First-principles data

When Zr5C4Sb [P6_3/mmc, No. 194] is calculated with DFT-PBEsol, the volume per atom is 15 Å3/atom. When Mg2Cr2S5 [P2/m, No. 10] is calculated with r2SCAN+rVV10 (remark: the magnetic order is undecided), the magnetization M is 0.7 μB per atom.